When oxygen vacancy in TiN(001)/m-HfO<sub>2</sub>(010)/TiN(001) stack with 7.5 extra O atoms per nm² (1.6 Å from the electrode's outer plane at interface 1, at a site bonded to 1 Hf + 1 Ti, 9.4×10¹³ per cm²) is calculated with DFT (PBEsol) (remark: one site in one model; only metastable here; not checked against measurements), the formation energy with the electron reservoir at the electrode Fermi level and O<sub>2</sub> molecules as the atomic reservoir is 3.34 eV, the scavenging energy to move this site's O into the electrode (negative if favourable), on an inner site of the electrode's N, which is pushed towards the interface or into it is 2.49 eV, the oxygen scavenging energy of this site, with the O filling an existing N vacancy of the electrode (negative = favorable) is -1.45 eV and the energy to move O from this site to the nearer interface (negative if favorable) is 0.98 eV. We ran LAK on interstitial O in a stack of amorphous HfO2 and amorphous SiO2 between TiN(001) electrodes with 1.7 more O per nm² (3.2 Å inside the electrode from interface 1 (with the amorphous HfO2), 8.6×10¹³ per cm²) (remark: one site in one model; not checked against measurements) and found that its formation energy with the electron reservoir at the electrode Fermi level and O<sub>2</sub> molecules as the atomic reservoir is 1.74 eV. When V_O in TaN(001)/a-SiO<sub>2</sub>/TaN(001) with 4.0×10¹⁴ cm⁻² extra O (5.9 Å from the electrode's outer plane at interface 1, in the amorphous SiO2, at a site bonded to 2 Si, 8.0×10¹³ per cm²) is calculated with HSE06 hybrid DFT (remark: one site in one model; not checked against measurements), the formation energy with the electron reservoir at the electrode Fermi level and O<sub>2</sub> molecules as the atomic reservoir is 5.69 eV and the energy to move O from this site to the nearer interface (negative if favorable) is 2.32 eV. When interstitial H in a stack of orthorhombic Hf0.5Zr0.5O2 between TiN(111) electrodes with 5.6 more O per nm² (8.1 Å from the electrode's outer plane at interface 1, in the orthorhombic Hf0.5Zr0.5O2, 6.3×10¹³ per cm²) is calculated with r2SCAN meta-GGA (remark: one site in one model; only one void was searched; not checked against measurements), the formation energy with the electron reservoir at the electrode Fermi level and H<sub>2</sub> molecules as the atomic reservoir is 0.09 eV. We ran r2SCAN meta-GGA on V_N in the a-Ta<sub>2</sub>O<sub>5</sub>/TiN(001) stack (two TiN(001) electrodes, O excess of 5.2 nm⁻²) (in the electrode's outer plane at interface 1, at a site bonded to 5 Ti, 8.6×10¹³ per cm²) (remark: one site in one model; not checked against measurements) and found that its formation energy with the electron reservoir at the electrode Fermi level and N<sub>2</sub> molecules as the atomic reservoir is 2.55 eV. We ran r2SCAN meta-GGA on F on O's site in a stack of monoclinic ZrO2(010) between TiN(001) electrodes (9.8 Å from the electrode's outer plane at interface 1, in the monoclinic ZrO2, at a site bonded to 3 Zr, 9.2×10¹³ per cm²) (remark: one site in one model; includes a wider rearrangement of the stack; not checked against measurements) and found that its E<sub>form</sub> (E<sub>F</sub> = electrode Fermi level, μ referenced to molecular F<sub>2</sub> and O<sub>2</sub>) is 0.51 eV. We ran HSE06 hybrid DFT on substitutional Mg on the Hf site in the Ti<sub>3</sub>AlC(001)/m-HfO<sub>2</sub>(001)/Ti<sub>3</sub>AlC(001) metal–insulator–metal stack (2.9 Å from the electrode's outer plane at interface 1, at a site bonded to 6 O, 7.5×10¹³ per cm²) (remark: one site in one model; run without spin; a hybrid's energy for a metal is a doubtful reference; not checked against measurements) and found that its formation energy at the electrode's Fermi level (against hcp Mg and hcp Hf) is 0.24 eV. We ran LAK on oxygen vacancy in Pt(111)/amorphous Al<sub>2</sub>O<sub>3</sub>/Pt(111) capacitor stack (7.5 Å from the electrode's outer plane at interface 1, in the amorphous Al2O3, at a site bonded to 3 Al, 9.9×10¹³ per cm²) (remark: one site in one model; includes another atom's leaving its site; includes a wider rearrangement of the stack; a lone defect's would differ; run without spin; not checked against measurements) and found that its formation energy with the electron reservoir at the electrode Fermi level and O<sub>2</sub> molecules as the atomic reservoir is 3.63 eV, its ΔE(O at this site → O interstitial inside the metal electrode), negative if downhill is 4.52 eV and its energy to move O from this site to the nearer interface (negative if favorable) is 2.71 eV.